Within r2SCAN+rVV10 on rescaled PBEsol geometries, adsorbed atomic O on the (111) surface of Cu [Fm-3m] (unreconstructed, with the B step (close-packed, with a triangular microfacet), on the vicinal (332) surface with terraces 11.7 Å wide, one O per 7.6 Å of step, with O in the terrace's middle, in an hcp hollow, bonded to 3 Cu of the terrace) (remark: not checked against measurements) is found to have a relative energy ΔE with respect to the most favorable terrace site of 0.10 eV.

Within RPBE on rescaled PBEsol geometries, an atomic H adsorbate on the (111)-oriented surface of Pt [Fm-3m, no. 225] (unreconstructed stepped (332) surface, 12.8 Å wide terraces, close-packed B steps with triangular microfacets, H adsorbed in hcp hollows at the step every 8.3 Å, each bound to 1 edge Pt and 2 terrace Pt) (remark: not checked against measurements; a single point with large forces left, so relaxing it would change the energy) is found to have a relative energy ΔE with respect to the most favorable terrace site of 0.12 eV.

An atomic O adsorbate on the (111)-oriented surface of Rh [Fm-3m, no. 225] (unreconstructed (557) vicinal, 13.1 Å wide terraces bounded by close-packed A steps (square microfacets), O in mid-terrace hcp hollows with 3 bonds to terrace Rh, adsorbates 8.0 Å apart parallel to the steps) was studied in r2SCAN+rVV10 on rescaled PBEsol geometries (remark: not checked against measurements; run without spin, though the metal is nearly magnetic), where its relative energy ΔE with respect to the most favorable terrace site equals 0.10 eV.

An atomic O adsorbate on the (111)-oriented surface of Ni [Fm-3m, no. 225] (unreconstructed vicinal (557), A-type steps, 12.0 Å terraces, one O per 7.3 Å of step, O in an hcp site at the step, bound to 2 edge and 1 terrace Ni atoms) was studied in PBEsol (remark: not checked against measurements), where its relative energy ΔE with respect to the most favorable terrace site equals -0.18 eV.

Adsorbed atomic Cl on the (0001) surface of Ru [P63/mmc] (unreconstructed, with the B step (close-packed, with a triangular microfacet), on the vicinal (01-19) surface with terraces 10.5 Å wide on average, between A and B steps in turn, one Cl per 8.1 Å of step, with Cl at the step, in an fcc hollow, bonded to 2 Ru of the step's edge and 1 Ru of the terrace) was studied in PBEsol (remark: not checked against measurements), where its relative energy ΔE with respect to the most favorable terrace site equals -0.24 eV.

Within PBEsol, adsorbed atomic C on the (110) surface of Mo [Im-3m] (unreconstructed, with the step along [1-11], on the vicinal (5 4 -1) surface with terraces 11.5 Å wide, one C per 8.1 Å of step, with C at the step, bonded to 1 Mo of the step's edge, 1 Mo of the terrace and 2 Mo of the step's foot) (remark: not checked against measurements) is found to have a relative energy ΔE with respect to the most favorable terrace site of 0.09 eV.